BCl* → B* + Cl* on Ru(0001)
functional: non-spin-polarized r2SCAN+rVV10//rev-vdW-DF2
remark: the same calculation in rev-vdW-DF2 missed its lab check; these minima needn't be the lowest
forward reaction barrier relative to the local minimum directly before the TS: 0.536 eV
reverse reaction barrier, Eb,rev, from the minimum reached by downhill relaxation from the TS to the product side: 0.764 eV